## an isolated pair of neutral V and La atoms, lowest electronic state found, classical scattering by the repulsive part of the potential, by centre-of-mass energy
scalar-relativistic CCSD(T) results
remark: not checked against measurements; less sure, as one determinant describes the pair poorly
transport cross section at 100 eV: 4.38 Å²
transport cross section at 300 eV: 2.76 Å²
transport cross section at 1000 eV: 1.48 Å²
transport cross section at 3000 eV: 0.774 Å²

## Mg + S system (two neutral atoms in free space), lowest electronic state found, classical scattering, repulsive part of the potential, vs. center-of-mass energy
scalar-relativistic ωB97M-V results
remark: not checked against measurements
transport cross section at 100 eV: 2.68 Å²
transport cross section at 300 eV: 1.43 Å²
transport cross section at 1000 eV: 0.664 Å²
transport cross section at 3000 eV: 0.263 Å²

## an isolated pair of neutral Na and Ag atoms, lowest electronic state found, classical scattering by the repulsive part of the potential, by centre-of-mass energy
scalar-relativistic r2SCAN results
remark: not checked against measurements
transport cross section at 100 eV: 3.52 Å²
transport cross section at 300 eV: 2.06 Å²
transport cross section at 1000 eV: 1.02 Å²
transport cross section at 3000 eV: 0.482 Å²

## an isolated pair of neutral He and Ru atoms, lowest electronic state found, classical scattering by the repulsive part of the potential, by centre-of-mass energy
scalar-relativistic MP2 results
remark: not checked against measurements
transport cross section at 100 eV: 1.52 Å²
transport cross section at 300 eV: 0.794 Å²
transport cross section at 1000 eV: 0.331 Å²

## Ar + Ta system (two neutral atoms in free space), lowest electronic state found, classical scattering, repulsive part of the potential, vs. center-of-mass energy
scalar-relativistic MP2 results
remark: not checked against measurements
transport cross section at 100 eV: 4.28 Å²
transport cross section at 300 eV: 2.60 Å²
transport cross section at 1000 eV: 1.39 Å²
transport cross section at 3000 eV: 0.718 Å²

## Li + Hg system (two neutral atoms in free space), lowest electronic state found, classical scattering, repulsive part of the potential, vs. center-of-mass energy
scalar-relativistic Hartree-Fock results
remark: not checked against measurements
transport cross section at 100 eV: 2.37 Å²
transport cross section at 300 eV: 1.24 Å²
transport cross section at 1000 eV: 0.554 Å²
transport cross section at 3000 eV: 0.234 Å²

## Se + Ba system (two neutral atoms in free space), lowest electronic state found, classical scattering, repulsive part of the potential, vs. center-of-mass energy
scalar-relativistic Hartree-Fock results
remark: not checked against measurements
transport cross section at 100 eV: 5.61 Å²
transport cross section at 300 eV: 3.39 Å²
transport cross section at 1000 eV: 1.82 Å²
transport cross section at 3000 eV: 0.946 Å²

## an isolated pair of neutral Mg and In atoms, lowest electronic state found, classical scattering by the repulsive part of the potential, by centre-of-mass energy
scalar-relativistic CCSD(T) results
remark: not checked against measurements
transport cross section at 100 eV: 3.72 Å²
transport cross section at 300 eV: 2.25 Å²
transport cross section at 1000 eV: 1.10 Å²
transport cross section at 3000 eV: 0.524 Å²

## Ca + Cd system (two neutral atoms in free space), lowest electronic state found, classical scattering, repulsive part of the potential, vs. center-of-mass energy
scalar-relativistic ωB97M-V results
remark: not checked against measurements
transport cross section at 100 eV: 4.35 Å²
transport cross section at 300 eV: 2.58 Å²
transport cross section at 1000 eV: 1.38 Å²
transport cross section at 3000 eV: 0.692 Å²

## an isolated pair of neutral Zn and As atoms, lowest electronic state found, classical scattering by the repulsive part of the potential, by centre-of-mass energy
scalar-relativistic Hartree-Fock results
remark: not checked against measurements
transport cross section at 100 eV: 3.69 Å²
transport cross section at 300 eV: 2.33 Å²
transport cross section at 1000 eV: 1.30 Å²
transport cross section at 3000 eV: 0.662 Å²

## Rh + Ir system (two neutral atoms in free space), lowest electronic state found, classical scattering, repulsive part of the potential, vs. center-of-mass energy
scalar-relativistic CCSD(T) results
remark: not checked against measurements
transport cross section at 100 eV: 4.91 Å²

## an isolated pair of neutral Ar and Hf atoms, lowest electronic state found, classical scattering by the repulsive part of the potential, by centre-of-mass energy
scalar-relativistic Hartree-Fock results
remark: not checked against measurements
transport cross section at 100 eV: 4.47 Å²
transport cross section at 300 eV: 2.64 Å²
transport cross section at 1000 eV: 1.38 Å²
transport cross section at 3000 eV: 0.712 Å²

## an isolated pair of neutral Zn and Au atoms, lowest electronic state found, classical scattering by the repulsive part of the potential, by centre-of-mass energy
scalar-relativistic MP2 results
remark: not checked against measurements
transport cross section at 100 eV: 4.66 Å²

## B + Se system (two neutral atoms in free space), lowest electronic state found, classical scattering, repulsive part of the potential, vs. center-of-mass energy
scalar-relativistic LDA results
remark: not checked against measurements
transport cross section at 100 eV: 2.20 Å²
transport cross section at 300 eV: 1.18 Å²
transport cross section at 1000 eV: 0.531 Å²
transport cross section at 3000 eV: 0.213 Å²

## C + Zr system (two neutral atoms in free space), lowest electronic state found, classical scattering, repulsive part of the potential, vs. center-of-mass energy
scalar-relativistic Hartree-Fock results
remark: not checked against measurements
transport cross section at 100 eV: 2.49 Å²
transport cross section at 300 eV: 1.46 Å²
transport cross section at 1000 eV: 0.671 Å²
transport cross section at 3000 eV: 0.290 Å²

## an isolated pair of neutral Cu and Rb atoms, lowest electronic state found, classical scattering by the repulsive part of the potential, by centre-of-mass energy
scalar-relativistic MP2 results
remark: not checked against measurements
transport cross section at 100 eV: 3.81 Å²
transport cross section at 300 eV: 2.39 Å²
transport cross section at 1000 eV: 1.36 Å²
transport cross section at 3000 eV: 0.707 Å²

## Ar + Hg system (two neutral atoms in free space), lowest electronic state found, classical scattering, repulsive part of the potential, vs. center-of-mass energy
scalar-relativistic CCSD(T) results
remark: not checked against measurements
transport cross section at 100 eV: 4.61 Å²
transport cross section at 300 eV: 2.80 Å²
transport cross section at 1000 eV: 1.52 Å²

## Cl + K system (two neutral atoms in free space), lowest electronic state found, classical scattering, repulsive part of the potential, vs. center-of-mass energy
scalar-relativistic MP2 results
remark: not checked against measurements
transport cross section at 100 eV: 3.53 Å²
transport cross section at 300 eV: 2.01 Å²
transport cross section at 1000 eV: 0.884 Å²
transport cross section at 3000 eV: 0.382 Å²

## In + W system (two neutral atoms in free space), lowest electronic state found, classical scattering, repulsive part of the potential, vs. center-of-mass energy
scalar-relativistic ωB97M-V results
remark: not checked against measurements
transport cross section at 100 eV: 5.52 Å²
transport cross section at 300 eV: 3.54 Å²
transport cross section at 1000 eV: 2.04 Å²
transport cross section at 3000 eV: 1.15 Å²

## Cu + Pt system (two neutral atoms in free space), lowest electronic state found, classical scattering, repulsive part of the potential, vs. center-of-mass energy
scalar-relativistic Hartree-Fock results
remark: not checked against measurements
transport cross section at 100 eV: 4.43 Å²
transport cross section at 300 eV: 2.84 Å²
transport cross section at 1000 eV: 1.63 Å²
transport cross section at 3000 eV: 0.922 Å²

## Cu + Ir system (two neutral atoms in free space), lowest electronic state found, classical scattering, repulsive part of the potential, vs. center-of-mass energy
scalar-relativistic MP2 results
remark: not checked against measurements
transport cross section at 100 eV: 4.24 Å²

## Nb + Tl system (two neutral atoms in free space), lowest electronic state found, classical scattering, repulsive part of the potential, vs. center-of-mass energy
scalar-relativistic PBE0 results
remark: not checked against measurements
transport cross section at 100 eV: 5.63 Å²
transport cross section at 300 eV: 3.58 Å²
transport cross section at 1000 eV: 2.06 Å²
transport cross section at 3000 eV: 1.15 Å²

## Zr + Sb system (two neutral atoms in free space), lowest electronic state found, classical scattering, repulsive part of the potential, vs. center-of-mass energy
scalar-relativistic MP2 results
remark: not checked against measurements; less sure, as one determinant describes the pair poorly
transport cross section at 100 eV: 5.48 Å²
transport cross section at 300 eV: 3.41 Å²
transport cross section at 1000 eV: 1.88 Å²
transport cross section at 3000 eV: 1.01 Å²

## He + Te system (two neutral atoms in free space), lowest electronic state found, classical scattering, repulsive part of the potential, vs. center-of-mass energy
scalar-relativistic MP2 results
remark: not checked against measurements
transport cross section at 100 eV: 1.81 Å²
transport cross section at 300 eV: 0.916 Å²
transport cross section at 1000 eV: 0.369 Å²
transport cross section at 3000 eV: 0.138 Å²

## an isolated pair of neutral H and Fe atoms, lowest electronic state found, classical scattering by the repulsive part of the potential, by centre-of-mass energy
scalar-relativistic r2SCAN results
remark: not checked against measurements
transport cross section at 100 eV: 0.746 Å²
transport cross section at 300 eV: 0.348 Å²
transport cross section at 1000 eV: 0.121 Å²
transport cross section at 3000 eV: 0.0347 Å²

## an isolated pair of neutral Rb and Ta atoms, lowest electronic state found, classical scattering by the repulsive part of the potential, by centre-of-mass energy
scalar-relativistic MP2 results
remark: not checked against measurements; less sure, as one determinant describes the pair poorly
transport cross section at 100 eV: 5.09 Å²
transport cross section at 300 eV: 3.23 Å²
transport cross section at 1000 eV: 1.81 Å²

## Sr + Pd system (two neutral atoms in free space), lowest electronic state found, classical scattering, repulsive part of the potential, vs. center-of-mass energy
scalar-relativistic PBE0 results
remark: not checked against measurements
transport cross section at 100 eV: 4.62 Å²
transport cross section at 300 eV: 3.03 Å²
transport cross section at 1000 eV: 1.74 Å²
transport cross section at 3000 eV: 0.913 Å²

## an isolated pair of neutral Nb and Sb atoms, lowest electronic state found, classical scattering by the repulsive part of the potential, by centre-of-mass energy
scalar-relativistic r2SCAN results
remark: not checked against measurements
transport cross section at 100 eV: 5.48 Å²
transport cross section at 300 eV: 3.41 Å²
transport cross section at 1000 eV: 1.88 Å²
transport cross section at 3000 eV: 1.02 Å²

## Al + Rh system (two neutral atoms in free space), lowest electronic state found, classical scattering, repulsive part of the potential, vs. center-of-mass energy
scalar-relativistic MP2 results
remark: not checked against measurements
transport cross section at 100 eV: 3.55 Å²
transport cross section at 300 eV: 2.18 Å²
transport cross section at 1000 eV: 1.09 Å²
transport cross section at 3000 eV: 0.522 Å²

## N + W system (two neutral atoms in free space), lowest electronic state found, classical scattering, repulsive part of the potential, vs. center-of-mass energy
scalar-relativistic r2SCAN results
remark: not checked against measurements
transport cross section at 100 eV: 2.63 Å²
transport cross section at 300 eV: 1.66 Å²
transport cross section at 1000 eV: 0.856 Å²
transport cross section at 3000 eV: 0.409 Å²

## an isolated pair of neutral N and Ti atoms, lowest electronic state found, classical scattering by the repulsive part of the potential, by centre-of-mass energy
scalar-relativistic PBE0 results
remark: not checked against measurements
transport cross section at 100 eV: 1.93 Å²
transport cross section at 300 eV: 1.15 Å²
transport cross section at 1000 eV: 0.526 Å²
transport cross section at 3000 eV: 0.211 Å²

## Sc + Re system (two neutral atoms in free space), lowest electronic state found, classical scattering, repulsive part of the potential, vs. center-of-mass energy
scalar-relativistic MP2 results
remark: not checked against measurements; less sure, as one determinant describes the pair poorly; far from CCSD(T), as second order isn't enough
transport cross section at 100 eV: 3.94 Å²
transport cross section at 300 eV: 2.58 Å²
transport cross section at 1000 eV: 1.48 Å²
transport cross section at 3000 eV: 0.788 Å²